When monoclinic Li2RbCs3P2 (space group Pm, No. 6) (uniaxial strain ∥ [100]: +1.5%) is calculated with PET-OMAD-S (machine-learned potential), the total energy per atom referenced to zero strain is 0.340 meV per atom and the uniaxial stress (tension positive) is 0.210 GPa.
When delafossite AlAgO2 (space group R-3m, No. 166) (biaxially strained by +2.4% in the (10-10) plane) is calculated with LDA, the total energy per atom referenced to zero strain is 16.22 meV per atom and the mean biaxial stress (tension positive) is 9.985 GPa.
When trigonal Sn3SeS5 (space group P3m1, No. 156) (biaxially strained by +0.75% in the (0001) plane) is calculated with PET-MAD-S 1.6+D3(BJ) (machine-learned potential), the total energy per atom referenced to zero strain is 1.305 meV per atom and the mean biaxial stress (tension positive) is 1.173 GPa.
When tetragonal InCuTe2 (space group I-42d, No. 122) (uniaxial strain ∥ [100]: -2%) is calculated with SCAN+rVV10, the total energy per atom referenced to zero strain is 1.520 meV per atom and the uniaxial stress (tension positive) is -0.691 GPa.
When TiAu4 (space group I4/m) (+1.6% biaxial strain in the (110) plane) is calculated with mBEEF, the total energy per atom referenced to zero strain is 5.002 meV per atom and the mean biaxial stress (tension positive) is 2.844 GPa.
When tetragonal AlGaP2 (space group I-42d, No. 122) (biaxially strained by -1.5% in the (001) plane) is calculated with r2SCAN, the total energy per atom referenced to zero strain is 4.389 meV per atom and the mean biaxial stress (tension positive) is -2.286 GPa.
When Ag2Cu2TiTe4 (space group I-42m) (+1.5% biaxial strain in the (001) plane, other dimensions held) is calculated with r2SCAN, the total energy per atom referenced to zero strain is 3.581 meV per atom and the mean biaxial stress (tension positive) is 1.385 GPa.
When chalcopyrite SnZnSb2 (+1.5% biaxial strain parallel to (110), zero out-of-plane strain) is calculated with SevenNet-0+D3(BJ) (machine-learned potential), the total energy per atom referenced to zero strain is 4.607 meV per atom and the mean biaxial stress (tension positive) is 1.525 GPa.